DFT results

r2SCAN+rVV10 on rescaled PBEsol geometries run on tungsten disilicide, surface step with line direction [1-10] on the (110) plane, C11b structure, unreconstructed, one layer high, from the vicinal (2 2 -1) surface with terraces 15.6 Å wide, lowest-energy edge termination in PBEsol at midway chemical potentials, whose least coordinated atom is Si with 5 neighbours, with 1 more Si atom per period than the crystal and its terraces would have (remark: this method missed its lab check; not converged with the slab's thickness or the k-mesh) finished: step-edge formation energy per repeat (Δμ at the centre of the window between the elemental limits) = -1 meV, step energy per unit length at chemical potentials midway between the pure-element limits = -0.1 meV/Å, formation energy per step period at the chemical potential of elemental tungsten = 246 meV, formation energy per step period at the chemical potential of elemental silicon = -247 meV
DFT (r2SCAN) run on aluminum nitride in P63mc, hexagonal, ordered alloy with manganese at a site fraction x = 1/8 on the aluminum sublattice, wurtzite structure, neutral Al7MnN8 cell of symmetry P3m1, in tension along [0001], other stresses relaxed finished: true stress σ at a tensile strain of 1% = 2.60 GPa, true stress σ at a tensile strain of 2.5% = 6.84 GPa, true stress σ at a tensile strain of 5% = 12.5 GPa, true stress σ at a tensile strain of 7.5% = 20.3 GPa, true stress σ at a tensile strain of 10% = 27.9 GPa, true stress σ at a tensile strain of 12.5% = 34.2 GPa
ωB97X-D3(BJ) run on gaseous RhH(CO), name: carbonylhydridorhodium finished: r(Rh-H) = 1.518 angstrom, r(Rh-C) = 1.780 angstrom, carbon–rhodium–hydrogen angle = 81 °
DFT-PBEsol run on (Zn, Si)-codoped w-AlN with Zn on 16.7% and Si on 16.7% of cation sites, (0001) film at 0% biaxial strain, one quasi-random Al32Zn8Si8N48 cell, single domain (remark: the same calculation in r2SCAN+rVV10 missed its lab check) finished: piezoelectric strain coefficient d33,f of a clamped thin film, normal to the film plane = 3.49 pm/V
DFT-PBEsol run on germanium in Fd-3m, cubic, ordered alloy with silicon at a site fraction x = 1/2 on the germanium sublattice, neutral GeSi cell of symmetry F-43m, in shear on (111) along [11-2], other stresses relaxed (remark: not checked against measurements; earlier instabilities weren't tested) finished: theoretical strength in shear τth (first local maximum of the Cauchy stress) = 5.96 GPa, engineering shear strain γ at the ideal shear strength = 29.8 %, relative change in ideal shear strength τ_max vs. the pure host = 26.0 %
HISS run on self-trapped holes (a peroxide at charge +2) in amorphous In-Ga-Zn oxide (In:Ga:Zn = 2:3:1), on atoms within a few Å of an O site at the top of the valence band, originally bonded to Ga at 1.86 Å, Zn at 1.88 Å, In at 2.06 Å, Fermi level at the conduction band minimum, against the perfect film (remark: a learned potential made the glass; not checked against measurements, and a related check on crystals missed; a single hole may be bound too weakly; one site in one model; a lower form of another sort isn't counted) finished: E_form, charge state +1 = 2.57 eV
HISS run on near-interface Ga dangling bond backed by three N, HfO2 on GaN(0001), 0.7 Å into the GaN from interface 1, the Ga face, (0001), of GaN against HfO2, total charge 0, reaction: Ga• + H2 → Ga-H + H (remark: one path at one site in one model; the end was held apart, and is no minimum; the released atom ends up bonded, not free; not checked against measurements) finished: energy difference between final and initial states, E_f − Ei = 0.81 eV
LAK on r2SCAN geometries run on InAs (F-43m) with C on 6.25% of the As sites (1.1×10²¹ cm⁻³), periodic array of neutral dopants, at the undoped r2SCAN+rVV10 lattice, no spin-orbit coupling (remark: not checked against measurements) finished: distance of the Fermi level below the top of the valence band when as many holes are added to the undoped host's rigid bands = 0.273 eV, DOS(EF) of the pristine host under equivalent rigid-band hole doping = 6.5e+21 per eV per cm³
HSE06 on r2SCAN+rVV10 geometries run on a free-standing (112) film of 8 cation layers cut from tetragonal (P42/nmc) Hf0.5Zr0.5O2, indexed on a 3.6 × 3.6 × 5.2 Å cell, Hf and Zr in alternate planes, at +1.5% biaxial strain, bare (remark: not checked against measurements; it may have no barrier to the lower form; only metastable; the k-mesh can miss a band edge) finished: mean electron affinity χ of the two faces, referenced to the bulk conduction band minimum = 1.99 eV
transition-state theory on rev-vdW-DF2//r2SCAN+rVV10 run on methylated amorphous SiO2 (a model of SiOCH), with 2.8 Si-CH3 and 1.4 OH per nm², bis(2,4-dimethylpentadienyl)ruthenium adsorbed on a full inhibitor layer of (dimethylamino)trimethylsilane (bound by SiMe3(NMe2) + H* → SiC3H9* + C2H7N; 0.7 per nm²), 1.45 nm² cell (remark: not checked against measurements; one patch of a glass that a learned potential made; the slab may have a lower form; with estimated vibrations) finished: common logarithm of k_des in s⁻¹ for the molecularly adsorbed species leaving intact at 150 °C = 12.9
RPBE//r2SCAN+rVV10 run on Ru(0001) with 1.0 F per nm² on its terrace, etch step *RuO2 + *F → RuO2F(g) (the Ru is an adatom, and takes F from the terrace), 1.01 nm² cell (remark: not checked against measurements; a higher saddle may lie on the way; the open-shell product is less sure) finished: Ea,overall (largest rise from any state to a later one, incl. desorption) = 3.18 eV
RPBE//rev-vdW-DF2 run on the reaction NiCl2* + H* → NiCl* + HCl* on Si-terminated NiSi2(111) (remark: this method puts whole depositions too far uphill) finished: reaction energy E_rxn, non-interacting separate adsorbates = 0.27 eV
transition-state theory on optB88-vdW//r2SCAN+rVV10 run on clean molybdenum (110) surface, reaction Mo(NtBu)2(NMe2)2 → Mo(NtBu)2(NMe2)* + NMe2* (Mo(NtBu)2(NMe2)2 = bis(tert-butylimido)bis(dimethylamido)molybdenum) at a full inhibitor layer of butylphosphonic acid (bound by BuPO3H2 → PC4H10O3* + ½ H2; 5.9 per nm²), 1.54 nm² cell, gas at 10 Pa (remark: not checked against measurements; a structure isn't fully relaxed; a surface atom is drawn up, over an unknown barrier; an inhibitor lifts off the surface, over an unknown barrier; from a constrained structure, not a true saddle; includes a rearrangement of the surface; its electronic state is in doubt; the inhibitors move aside, over an unknown barrier; with estimated vibrations) finished: kB T² d ln k/dT for the reaction from the adsorbed state at 250 °C = 4.15 eV, log10 k_fwd (k_fwd in s⁻¹, adsorbed reactant) at 250 °C = -31.5, log10 γ (γ = reaction probability per collision) at 250 °C = -44.3
DFT (r2SCAN) run on amorphous InGaZnO4 of low density (4.75 g/cm³), In atom (bonded to 5 O; 3.80 Å from the defect) at an O vacancy holding one H (charge -1; as H on metal; the missing O was bonded to 1 In, 1 Ga and 1 Zn; nearest metals Zn at 1.6 Å, Ga at 2.0 Å, In at 2.5 Å, Ga at 3.2 Å and Zn at 3.7 Å) (remark: not checked against measurements; a learned potential made the glass; metals trap two of the electrons, and in HSE06 such forms are almost never as stable as charge +1; without the cell's charged background, about 0.2 eV higher per unit of positive charge; with the core hole its sign may differ) finished: initial-state In 1s core-level binding energy shift relative to the In average in the defect-free film = -0.28 eV, initial-state In 1s core-level binding energy shift relative to the same atom in the defect-free structure = -0.19 eV
r2SCAN+rVV10 run on isolated slab with 4 metal-atom layers built from bulk ferroelectric Pca21 ZrO2 in the (111) orientation, polar axis c, with 1 × (F⁻ added on the positive face and O replaced by F on the negative face) per 46 Å² cell (remark: not checked against measurements) finished: Δd_1,2/d_bulk (cation layers counted from the positive-polarization face) = 0.1 %, Δd_2,3/d_bulk (cation layers counted from the positive-polarization face) = 0.0 %, Δd_3,4/d_bulk (cation layers counted from the positive-polarization face) = -0.4 %
PBEsol + defect scattering theory run on Al2Lu in Fd-3m, off-center Cl on Al's site (remark: not checked against measurements) finished: specific residual resistivity (dilute limit) = 30.1 μΩ cm per at.%
ωB97M-V//ωB97X-D3(BJ) run on S⁻ + Be channel in DEA to gaseous BeS (remark: not checked against measurements) finished: thermodynamic threshold (T = 0 K) = 1.18 eV
LAK on r2SCAN geometries run on amorphous 1:4:1 indium-gallium-zinc oxide, In atom (bonded to 5 O; to 6 O without the defect; 2.61 Å from the defect) at an O vacancy (charge +2; the missing O was bonded to 2 In and 1 Ga; nearest metals Ga at 2.2 Å, In at 2.5 Å, In at 2.6 Å, Ga at 3.1 Å and In at 3.4 Å) (remark: such values missed their lab check, which had only other elements; a learned potential made the glass) finished: ¹¹⁵In quadrupolar coupling constant C_Q = -84 MHz
ωB97M-V/SMD//B3LYP-D4 with no outer waters run on In(NO3)2(H2O)4⁺ (aq), octahedral, singlet, ligand bound by 2 O; ligand, in any protonation state: nitrate finished: lowest Wiberg bond order from In to the ligand's O = 0.36, highest Wiberg bond order from In to the ligand's O = 0.37, smallest In–O(water) Wiberg bond index (WBI) = 0.31, WBI_max(In–OH₂) = 0.32
r2SCAN+rVV10//rev-vdW-DF2 run on δ-Ni2Si(100) slab (cell axes b < a < c) with Ni termination and a CH3 adsorbate layer, 1.05 nm² cell (remark: not checked against measurements) finished: mean energy of adsorption per adsorbed species at 1.0 nm⁻² (more negative = stronger binding, zero = unbound) = -2.15 eV, mean energy of adsorption per adsorbed species at 3.8 nm⁻² (more negative = stronger binding, zero = unbound) = -2.14 eV, mean energy of adsorption per adsorbed species at 5.7 nm⁻² (more negative = stronger binding, zero = unbound) = -2.04 eV, mean energy of adsorption per adsorbed species at 6.7 nm⁻² (more negative = stronger binding, zero = unbound) = -1.98 eV, mean energy of adsorption per adsorbed species at 7.6 nm⁻² (more negative = stronger binding, zero = unbound) = -1.95 eV, mean energy of adsorption per adsorbed species at 8.6 nm⁻² (more negative = stronger binding, zero = unbound) = -1.82 eV
DFT-PBEsol run on 8-formula-unit CaTiO3 perovskite supercell with 7 Sn substituted for Ti, one quasi-random cell, stress-free, space group P-1, pseudocubic axes a ≤ b ≤ c (remark: not checked against measurements) finished: a-axis lattice constant = 3.926 angstrom, length of lattice vector b = 3.937 angstrom, unit cell parameter c = 3.939 angstrom, V/f.u. = 60.86 Å³, mean interoctahedral B–X–B bond angle = 146.2 °, maximum deviation of the cell angles from 90° = 1.8 °
r2SCAN on PBEsol geometries run on VSi2 in P6222, randomly placed Si atoms on V sites, 3.2 per 100 lattice sites, or 10% of the V sites finished: N(EF) = 0.49 states/(eV atom)
ωB97X-D3(BJ) run on gaseous Rh(Me-amd)(CO)2, name: dicarbonyl(N,N'-dimethylacetamidinato)rhodium finished: vibrational zero-point energy = 4.066 eV
transition-state theory on rev-vdW-DF2//r2SCAN+rVV10 run on a-Al2O3 with an OH site density of 7.2 sites/nm², reaction [C5HF6O2]* + MoCl5 → Cl* + [C5HF6O2]MoCl4 at a full inhibitor layer of hexafluoroacetylacetone (enol) (bound by Hhfac + OH* → C5HO2F6* + H2O; 2.7 per nm²), less one molecule per cell,, 1.11 nm² cell, gas at 10 Pa (remark: not checked against measurements; from a constrained structure, not a true saddle; one patch of a glass that a learned potential made; the slab has a lower form; the true top may be higher; with estimated vibrations) finished: log10 k_fwd (k_fwd in s⁻¹, adsorbed reactant) at 400 °C = 3.8